(100) Pd1 Sn1 surface in Pnma, no. 62, 12.3 Å film / r²SCAN / mean NN distance: 2.676 Å / slab thickness d between the centres of the outermost atoms: 11.47 Å / min. internuclear distance: 2.628 Å
pilsenite (Bi4Te3), (11-20) surface, 11.1 Å film / HSEsol / WF: 4.44 eV
I4 S3 Sb4 Se1 in Pm, no. 6 / PBE+D3 / formation energy from the elements: -0.48 eV atom⁻¹
tantalum (Ta) in Im-3m, no. 229, point defect Ta_i^{×}, 32-atom cell / r²SCAN / largest displacement magnitude among host-lattice atoms: 0.596 Å
Ir1 Zr2 in I4/mcm, no. 140 / LDA / density of states N(E) averaged over approximately EF ± 0.2 eV: 1.103 states/eV per atom
rock-salt SnSb in Fm-3m, In substituting for Sb, 1 in 16 / PBEsol / density of states N(E) averaged over approximately EF ± 0.4 eV: 0.481 states/eV per atom
cadmium telluride (CdTe), point defect Sb_Te, 1 in 16 / MACE-MPA-0 (machine-learned potential) / ΔE_sub: 1.04 eV
(101) Si2 Sn1 surface in I41/amd, no. 141, 12.0 Å film, hydrogen-capped / PBE / electron affinity: 3.80 eV
ordered SnSe0.5Te0.5 in R-3m, no. 166 / PBEsol / cell volume per atom: 28.4 Å³ per atom
tetragonal perovskite PTO, point defect N_O (1-fold site), 8.33% N / PBE (remark: doubtful) / net spin magnetisation per cell: 0.184 μB / maximum spin magnetic moment on a single atom: 0.074 μB
ordered Mg0.2Cd0.2Zn0.6S in R3m, no. 160 / PBE+D3(BJ) / electron band mass: 0.18 m0
(100) Hg2 Mg1 Te3 surface in I-4m2, no. 119, 9.2 Å film / PBEsol / specific surface energy: 0.23 J/m^2
(11-20) ordered PbS0.6Se0.4 surface in R-3m, no. 166, 4.2 Å film / r²SCAN / electron affinity: 3.00 eV
silver tin diselenide (AgSnSe2) in R-3m, no. 166 / PBE / density of states N(E) averaged over approximately EF ± 0.4 eV: 0.283 states/eV per atom
ordered K0.5Na0.5Y2CuS4 in Amm2, no. 38 / PBEsol / cell volume per atom: 21.4 Å³ per atom
gallium(II) sulfide (GaS) in R-3m, no. 166, 2D sheet, 3 layers / rVV10 / ionization energy: 5.88 eV; vs experimental value: GaS (P63/mmc): ionisation energy = 6.5 eV